{"compound": "MgCdS2", "space_group": "P3m1", "system": "temperature: 300", "method": "r2SCAN+rVV10", "lattice thermal conductivity in its best direction at 300 K by the Boltzmann equation in r2SCAN [W/(m K)]": 11.79, "mean lattice thermal conductivity with one isotope of each element at 300 K by the Boltzmann equation in r2SCAN [W/(m K)]": 9.85, "share of the heat-carrying phonons' scattering that is by four-phonon collisions at 300 K by the Boltzmann equation in r2SCAN [%]": 19.6, "free path beyond which half of the heat is carried at 300 K by the Boltzmann equation in r2SCAN [nm]": 44.7, "lattice thermal conductivity along a at 300 K by the Boltzmann equation in r2SCAN [W/(m K)]": 11.79, "lattice thermal conductivity along b at 300 K by the Boltzmann equation in r2SCAN [W/(m K)]": 11.79}
{"compound": "CaCuP3", "space_group": "P212121, no. 19", "system": "(001) surface", "method": "r2SCAN", "surface energy [J/m2]": 0.66}
{"compound": "Fe3O8", "space_group": "R-3m, no. 166", "method": "Meep, on r2SCAN", "wire-grid extinction ratio at 193 nm [dB]": 9.1, "wire-grid transmittance at 193 nm [%]": 30}
{"compound": "Pd6SeTe5", "space_group": "P-62m, no. 189", "system": "spin-orbit: if heavy", "method": "derived from Eliashberg theory (on r2SCAN's linear response, with PBEsol's spin-orbit correction)", "depairing current density without defects [MA/cm²]": 34}
{"compound": "B2BeCN4", "space_group": "P1, no. 1", "method": "rev-vdW-DF2", "formation energy [eV/atom]": -0.92}
{"compound": "WMo2O6", "space_group": "P-31m", "system": "carriers: both", "method": "HSE06 with spin-orbit coupling where it matters, at 300 K", "remark": "without spin-orbit coupling", "density-of-states mass of the electrons in HSE06 [mₑ]": 4.47, "density-of-states mass of the holes in HSE06 [mₑ]": 2.47}
{"compound": "NiSc4N4H", "space_group": "Immm", "method": "r2SCAN", "shear modulus [GPa]": 143, "Young's modulus [GPa]": 347}
{"compound": "N3VZn2", "space_group": "Imm2, no. 44", "system": "temperature: 300", "method": "Boltzmann equation in PET-MAD, on a structure that the potential relaxed and DFT didn't", "mean lattice thermal conductivity at 300 K by the Boltzmann equation in a learned potential [W/(m K)]": 46.92, "lattice thermal conductivity in its best direction at 300 K by the Boltzmann equation in a learned potential [W/(m K)]": 48.65, "lattice thermal conductivity in its worst direction at 300 K by the Boltzmann equation in a learned potential [W/(m K)]": 44.73, "ratio of the best direction's lattice thermal conductivity to the worst's at 300 K by the Boltzmann equation in a learned potential": 1.09, "mean lattice thermal conductivity with one isotope of each element at 300 K by the Boltzmann equation in a learned potential [W/(m K)]": 50.47, "mean width of the phonons, as a share of their frequency, at 300 K by the Boltzmann equation in a learned potential [%]": 0.91}
{"compound": "Cd5Cs2Sb4", "space_group": "Cmcm, no. 63", "method": "r2SCAN+rVV10", "volume [Å³/atom]": 32.0}
{"compound": "HgS2", "space_group": "Pa-3, no. 205", "method": "HSE06", "theoretical band gap [eV]": 0.64}
{"compound": "As4In4Rb", "space_group": "P-3m1, no. 164", "method": "r2SCAN", "net magnetic moment [μB/atom]": 0.00}
{"compound": "Ga12MgO19", "space_group": "R-3, no. 148", "method": "r2SCAN", "density [g/cm³]": 5.79, "energy above competing phases [meV/atom]": 18, "cohesive energy [eV/atom]": 4.94}
{"compound": "Rh3Sb4Ta3", "space_group": "I-43d, no. 220", "method": "r2SCAN", "shear modulus [GPa]": 37, "Young's modulus [GPa]": 102}
{"compound": "GaPtSe3", "space_group": "P-3m1, no. 164", "system": "temperature: 300", "method": "r2SCAN+rVV10", "lattice thermal conductivity in its best direction at 300 K by the Boltzmann equation in r2SCAN [W/(m K)]": 34.65, "mean lattice thermal conductivity with one isotope of each element at 300 K by the Boltzmann equation in r2SCAN [W/(m K)]": 24.58, "share of the heat-carrying phonons' scattering that is by four-phonon collisions at 300 K by the Boltzmann equation in r2SCAN [%]": 5.9, "free path beyond which half of the heat is carried at 300 K by the Boltzmann equation in r2SCAN [nm]": 94.3, "lattice thermal conductivity along a at 300 K by the Boltzmann equation in r2SCAN [W/(m K)]": 34.65, "lattice thermal conductivity along b at 300 K by the Boltzmann equation in r2SCAN [W/(m K)]": 34.65}
{"compound": "As4Fe2IrNiTaTi3", "space_group": "P2, no. 3", "method": "r2SCAN", "volume [Å³/atom]": 15.3}
{"compound": "O9Sn3W2", "space_group": "C2, no. 5", "method": "r2SCANh", "volume [Å³/atom]": 14.4}
{"compound": "Ge2InNaSn3", "space_group": "P21212, no. 18", "system": "temperature: 300", "method": "Boltzmann equation in PBEsol", "mean lattice thermal conductivity at 300 K by the Boltzmann equation in PBEsol [W/(m K)]": 1.21, "lattice thermal conductivity in its worst direction at 300 K by the Boltzmann equation in PBEsol [W/(m K)]": 0.95, "ratio of the best direction's lattice thermal conductivity to the worst's at 300 K by the Boltzmann equation in PBEsol": 1.57, "mean width of the phonons, as a share of their frequency, at 300 K by the Boltzmann equation in PBEsol [%]": 3.89, "share of the lattice thermal conductivity that is tunnelling between modes at 300 K by the Boltzmann equation in PBEsol [%]": 9.81}
{"compound": "CsO8Ta3", "space_group": "R-3m, no. 166", "method": "HSE06", "theoretical least direct gap [eV]": 4.54, "theoretical band gap with spin-orbit coupling [eV]": 4.46, "density [g/cm³]": 7.17, "energy above competing phases [meV/atom]": 51}
{"compound": "Ca3S2Se2Sn", "space_group": "P4/mmm, no. 123", "method": "HSE06", "theoretical least direct gap [eV]": 0.20}
{"compound": "BeO4V2", "space_group": "P21/c, no. 14", "method": "r2SCAN+U", "largest atomic moment [μB]": 1.58, "magnetisation [T]": 0.71, "lead of parallel spins over the best other order [meV per magnetic atom]": 1}
{"compound": "Ag2AuTaS4", "space_group": "Pmn21", "method": "HSE06", "theoretical least direct gap [eV]": 1.83}
{"compound": "TeSe3", "space_group": "P3121", "method": "r2SCAN", "theoretical least direct gap [eV]": 1.22}
{"compound": "OsRe2Ti2W3", "space_group": "R-3m, no. 166", "system": "(10-17) surface", "method": "r2SCAN", "surface energy [J/m2]": 3.72}
{"compound": "ordered Hg0.5Zn0.5I2", "space_group": "I-4, no. 82", "method": "r2SCAN", "net magnetic moment [μB/atom]": 0.00}
{"compound": "Fe2AlGe2", "space_group": "P3m1", "method": "r2SCAN+rVV10", "formation energy [eV/atom]": -0.01}
{"compound": "Ba7Ni2O9", "space_group": "Fm-3m", "method": "r2SCAN+U", "density [g/cm³]": 5.96, "energy above competing phases [meV/atom]": 201}
{"compound": "copper antimony ditelluride", "space_group": "Pnma, no. 62", "system": "temperature: 600, bands: hse06, carriers: electrons, doping: 19", "method": "phonons at Γ and the response to a field (r2SCAN+rVV10)", "static permittivity, as AMSET was given it": 37.6, "polar phonon's effective energy [meV]": 12}
{"compound": "Na4O18P6Sn", "space_group": "P1, no. 1", "method": "r2SCAN+rVV10", "density [g/cm³]": 2.88, "cohesive energy [eV/atom]": 5.10}
{"compound": "Bi2FO4", "space_group": "C2/c, no. 15", "method": "r2SCAN+rVV10", "width of the clear window above the lowest plasmon [eV]": 0.51, "width of the hyperbolic range of photon energy [eV]": 0.00, "chroma C*": 7, "lightness L*": 47, "redness a*": -6, "yellowness b*": -3}
{"compound": "Al2CuNaTe4", "space_group": "I-4, no. 82", "method": "r2SCAN+rVV10", "volume [Å³/atom]": 30.1}
{"compound": "Ge2As3P", "space_group": "Pmm2", "system": "temperature: 300", "method": "derived from AMSET without the carriers' screening of phonons (r2SCAN's bands fitted to HSE06's, with spin-orbit coupling), and from the phonons' Boltzmann equation (r2SCAN+rVV10)", "peak figure of merit with holes at 900 K for the lattice scaled from 300 K": 0.97}
{"compound": "Ni6GeSiB", "space_group": "P-6", "method": "r2SCAN", "density [g/cm³]": 8.29, "energy above competing phases [meV/atom]": 1, "cohesive energy [eV/atom]": 5.11, "states at Fermi level [per eV per atom]": 0.45}